Simulation summary

[one-shot HSE06 on r2SCAN+rVV10 orbitals and geometries] freestanding (-111)-oriented monoclinic HfO2 (P21/c) thin film with a thickness of 6 cation layers, clean surfaces, 2 Y substituting for Hf and 1 O vacancy per 44 Å² cell, dopants in the surface cation layer (remark: the same calculation in r2SCAN+rVV10 missed its lab check): segregation energy relative to the middle of the film (negative = favorable) = -1.155 eV per Y
[r2SCAN on r2SCAN+rVV10 geometries] free-standing (001) slab of antipolar orthorhombic (Pbca) Hf0.5Zr0.5O2 with 6 cation layers, indexed with a 10.0 × 5.2 × 5.1 Å unit cell, Hf and Zr alternating plane by plane, unpassivated faces, 2 Y at Hf sites plus 1 vacant O site per 53 Å² cell, dopants in the outermost cation layer (remark: the same calculation in r2SCAN+rVV10 missed its lab check; includes a lasting rearrangement of the host; includes a rearrangement of a face with the dopants in the middle): segregation energy relative to the middle of the film (negative = favorable) = -0.622 eV per Y